Within LDA on PBEsol geometries, randomly placed interstitial H atoms in Al3Sc [Pm-3m] (12.0 per 100 lattice sites, begun on the site that a learned potential chose) (remark: the interstitials may not be on their most stable site) is found to have a change in energy per interstitial if begun instead on the site that a DFT search chose of -0.03 eV.